Simulation summary

1. clean Mo(110), reaction Ru(EtCp)(NC4H4) → Ru(EtCp)* + NC4H4* (Ru(EtCp)(NC4H4) = (ethylcyclopentadienyl)(pyrrolyl)ruthenium), 1.12 nm² supercell: r2SCAN+rVV10 dTS(Ru–N) of the bond cleaved in the reaction 4.06 Å, smallest of the 4 scissile ruthenium–carbon bond distances at the transition state 2.88 Å, longest ruthenium–carbon distance in the transition state among the 4 such bonds broken in the reaction 5.21 Å, lower bound on the imaginary frequency of the transition state 56 cm^-1